An oxygen vacancy adjacent to a zirconium substitutional on hafnium in o-HfO2 (space group No. 29) (charge -1, spin 1/2, on the O site with 4 Hf at a mean 2.18 Å, about C1 symmetry, nucleus: Hf with 6 O at 2.04 to 2.22 Å, 3.36 Å from the atom with the most spin) was studied in HSE06 hybrid DFT (remark: hardly checked against measurements for such a metal; the electron may be partly the host's own; the orbital term is left out, and may be large; the isotropic part lacks core polarization), where its smallest-magnitude principal value of the ¹⁷⁷Hf hyperfine tensor equals 54.3 MHz, its intermediate-magnitude principal value of the ¹⁷⁷Hf hyperfine tensor equals 58.8 MHz and its principal component of A(¹⁷⁷Hf) with the largest absolute value equals 72.6 MHz.

A tungsten substitutional on hafnium in ordered Hf0.5Zr0.5O2 (space group No. 7) (polar orthorhombic phase, Hf and Zr in alternate (001) planes, charge -2, spin 1, about C1 symmetry, nucleus: Hf with 7 O at 2.06 to 2.24 Å, 3.29 Å from the atom with the most spin) was studied in HSE06 hybrid DFT (remark: hardly checked against measurements for such a metal; this charge is never the stable one; the isotropic part lacks core polarization), where its smallest-magnitude principal value of the ¹⁷⁷Hf hyperfine tensor equals 2.44 MHz, its intermediate-magnitude principal value of the ¹⁷⁷Hf hyperfine tensor equals 2.88 MHz and its principal component of A(¹⁷⁷Hf) with the largest absolute value equals 3.69 MHz.

Within HSE06 hybrid DFT, an oxygen vacancy adjacent to a titanium substitutional on hafnium in HfSiO4 (space group No. 141) (charge +1, spin 1/2, about Cs symmetry, nucleus: Hf with 8 O at 2.11 to 2.27 Å, 3.62 Å from the atom with the most spin) (remark: hardly checked against measurements for such a metal; the isotropic part lacks core polarization) is found to have a smallest-magnitude principal value of the ¹⁷⁷Hf hyperfine tensor of 7.90 MHz, an intermediate-magnitude principal value of the ¹⁷⁷Hf hyperfine tensor of 8.07 MHz and a principal component of A(¹⁷⁷Hf) with the largest absolute value of 9.25 MHz.